AlN(10-10) with OH singly bound to each top Al and H singly bound to each top N, etch step *NH + HF(g) → F (on 1 Al) + *NH-H (HF splitting its H-F bond), 0.93 nm² cell
functional: r2SCAN+rVV10
remark: the surface is metastable, as it has a lower form
N-H distance of the newly formed bond in the product: 1.02 Å